We ran DFT-PBEsol on a V_N^0 center (site 1 of 4) in Ti4NbCN4 (R3m) (40-atom host supercell, chemical potentials taken from the elemental phases) (remark: doubtful) and found that its defect formation energy is 2.9 eV.
We ran DFT-PBEsol on a V_Ge^0 center (site 2 of 13) in SnGe13 (P1) (supercell size: 28 atoms, chemical potential limit: Sn-rich) and found that its defect formation energy is 2.3 eV.
When a V_Cr^0 center in ZnB2CrO6 (R-3) (40-atom host supercell, chemical potentials taken from the elemental phases) is calculated with hybrid DFT (HSE06) (remark: doubtful: it includes the strain energy of another functional's geometry), the defect formation energy is 13.4 eV.
When a V_Sn^0 center (6-fold site) in SnSTe (Imma) (36-atom host supercell, chemical potentials taken from the elemental phases) is calculated with DFT-PBEsol, the defect formation energy is 1.9 eV.
We ran hybrid DFT (HSE06) on a V_Te^0 center in Y2Ni2Te (P-6m2) (35-atom host supercell, chemical potentials taken from the elemental phases) (remark: doubtful: it includes the strain energy of another functional's geometry) and found that its defect formation energy is 3.4 eV.
When a Br_i^0 center in TlCdAsBr6 (P312) (27-atom host supercell, chemical potentials taken from the elemental phases) is calculated with hybrid DFT (HSE06) (remark: doubtful: it includes the strain energy of another functional's geometry), the defect formation energy is 1.4 eV.
When a H_i^0 center in Hf4ZrC5 (I4/mmm) (50-atom host supercell, chemical potentials taken from the elemental phases) is calculated with r2SCAN+SOC (remark: doubtful: it includes the strain energy of another functional's geometry), the defect formation energy is 0.8 eV.
We ran SevenNet-0 (machine-learned potential) on a Se_i^0 center in HfTaSe (P4/nmm) (24-atom host supercell, chemical potentials taken from the elemental phases) (remark: doubtful: it includes the strain energy of another functional's geometry) and found that its defect formation energy is 1.4 eV.